Simulation summary

compound; symmetry; case; measured; method; bulk elastic modulus [GPa]
HfHg; P4/nmm, tetragonal; -; -; r²SCAN; 101
BaMgSi; P4/nmm, tetragonal; -; -; PBE; 34
BeF2; Fd-3m; -; BeF2 (amorphous): bulk modulus = 19 GPa (adiabatic); r²SCAN; 73
Ti2Ta2VC5; I4/mmm; -; -; r²SCAN; 297
Mg2VPt3; P4/mmm; -; -; r²SCAN; 155
HfVSi; P4/nmm, tetragonal; -; -; r²SCAN; 172
Ti3BeN; Cmcm, orthorhombic; -; -; r²SCAN; 165
RbTa(BO3)2; R-3, rhombohedral; -; -; r²SCAN; 61
ScPt2In; Fm-3m, cubic; -; -; PBE; 143
LuTh2H6; I4/mmm; -; -; r²SCAN+rVV10; 97
Lu4Ni3O9; P-1, triclinic; -; -; r²SCAN; 157
Sc3Ni3AlSi2; P-62m, hexagonal; -; -; r²SCAN; 131
CaAgAs; P-62m, hexagonal; -; -; r²SCAN+rVV10; 70
LaNiIr4; P-6m2, hexagonal; -; -; r²SCAN; 227
LuFe2Si2; I4/mmm, tetragonal; -; -; r²SCAN; 133
KBaAu3Sb2; R-3m, rhombohedral; non-spin-polarized; -; r²SCAN+rVV10; 29
KPt2Zn3; P6/mmm, hexagonal; -; -; r²SCAN; 76
elpasolite Cs2NaCeF6; -; -; -; r²SCAN; 36
BaLaTi2O6; P4/mmm, tetragonal; -; -; r²SCAN; 189
La4Cd2As5; P-3m1, trigonal; -; -; r²SCAN; 67
In2Ti3TeO12; Cmm2; -; -; r²SCAN; 199
Sc2W3C5; P63/mmc, hexagonal; -; -; PBE; 278
ScZrTaB6; P-6m2; -; -; r²SCAN; 253
Ti3ReCu; I4mm, tetragonal; -; -; r²SCAN; 158